Computed values

## NpO$_{5}$Ta [C2/c]
r2SCAN results
c-axis hole effective mass: 13 m_0

## K4CdV5O15Cl [P4]
r2SCAN results
electron effective mass in the ab plane: 7.5 m_0

## AgMg$_{5}$Ni$_{4}$ [P4/mmm]
r2SCAN results
Ni 3d PDOS per atom integrated over occupied states: 9.1
occupied Ni 3d band center relative to the Fermi level: -1.65 eV
Ag 4d PDOS per atom integrated over occupied states: 9.9
occupied Ag 4d band center relative to the Fermi level: -5.33 eV

## HfZr2Sb2 [P4/mbm]
r2SCAN results
calculated energy gap: 0.00 eV

## Rb3K3PuBr8 [R-3m]
r²SCAN+U results
average partial charge on rubidium by Bader partitioning: 0.85 e
average partial charge on potassium by Bader partitioning: 0.85 e
average partial charge on plutonium by Bader partitioning: 1.50 e
average partial charge on bromine by Bader partitioning: -0.82 e

## Sc4Te4Se [C2/m]
HSE06 results
calculated band gap with SOC: 0.00 eV

## Li2CeCl6 (lithium cerium chloride) [P-31c, trigonal]
r²SCAN+rVV10 results
ΔE$_{f}$: -2.20 eV atom⁻¹

## ZrPd4Zn5 [P4/mmm]
r2SCAN results
absorption cross section per unit volume of a small sphere in water from 400 to 700 nm: 26 μm²/μm³
absorption cross section per unit volume of a small sphere in water from 700 to 1350 nm: 3.7 μm²/μm³